post-perovskite NaZnF₃ in Cmcm, neutral H interstitial defect (Hᵢ), simulation box of 30 atoms / mBJ / maximum local spin moment 0.331 μB
Mg₄MnSTe₄ in I-4 / r²SCAN / maximum local spin moment 4.451 μB
Hf₂Ti₂VSe₁₀ in C2/m / HSE06+D3(BJ) / maximum local spin moment 1.737 μB
GaAl₅P₃As₃ in Pm, neutral As vacancy (V_As) (site 1 of 3), simulation box of 24 atoms / mTASK / maximum local spin moment 0.120 μB
BaFe₂H₆ in P6/mmm, (10-11) face, 6.2 Å thick layer / r²SCAN / maximum local spin moment 2.698 μB
Cs2FeNiC6N6 in Fm-3m / PBEsol+U / maximum local spin moment 1.817 μB
ordered Mg₀.₂₅Zn₀.₇₅O in Pmc2₁, P incorporated on the O sublattice (P_O) (site 3 of 4), sublattice concentration 1/16 / r²SCAN / maximum local spin moment 0.327 μB
Hf₂WIrO₈ in Cmmm / r²SCAN / maximum local spin moment 0.545 μB